Simulation summary

| Compound | Symmetry | System | Functional | ΔE_sub [eV] |
|---|---|---|---|---|
| rhombohedral Ga₇N₃As₄ | No. 146 | O_N, site fraction 1/6 | DFT (r2SCAN) | -1.24 |